Computed values

ordered Hf$_{0.5}$Zr$_{0.5}$O$_2$ (No. 7), Sc–C defect pair (Sc$_{Hf}$–C$_{O}$), polar orthorhombic phase, Hf and Zr in alternate (001) planes, charge 0, spin 1/2, on the O site with 2 Hf and 1 Zr at a mean 2.11 Å, about C1 symmetry, nucleus: Sc with 6 O at 2.03 to 2.28 Å and 1 C at 2.26 Å, part of the defect, 2.26 Å from the atom with the most spin / PBEsol on HSE06 geometries (remark: not checked against measurements; this charge is never the stable one) / C$_Q$(⁴⁵Sc) 23.7 MHz
wurtzite AlN (P63mc), Sc on Al's site next to Zr on Al's site, charge 0, spin 1/2, about C1 symmetry, nucleus: Sc with 4 N at 2.05 to 2.10 Å, part of the defect, 3.02 Å from the atom with the most spin / PBEsol on HSE06 geometries (remark: not checked against measurements; the sign means little, as η is near 1) / C$_Q$(⁴⁵Sc) 14.0 MHz
4H-SiC, F–Sc defect pair (F$_{i}$–Sc$_{Si}$), 4H polytype, charge -1, spin 1/2, on the quasi-cubic site of Si, about C1 symmetry, nucleus: Sc with 1 F at 2.11 Å and 4 C at 2.11 to 2.26 Å, part of the defect, 2.26 Å from the atom with the most spin / HSE (remark: not checked against measurements; this charge is never the stable one) / C$_Q$(⁴⁵Sc) 17.5 MHz / quadrupolar asymmetry parameter η$_Q$ 0.75
monoclinic ZrO$_2$ (No. 14), Sc–Ge defect pair (Sc$_{Zr}$–Ge$_{Zr}$), charge 0, spin 1/2, about C1 symmetry, nucleus: Sc with 6 O at 2.05 to 2.28 Å, part of the defect, 2.85 Å from the atom with the most spin / PBEsol on HSE06 geometries (remark: not checked against measurements; a lower, rearranged state exists) / C$_Q$(⁴⁵Sc) -29.8 MHz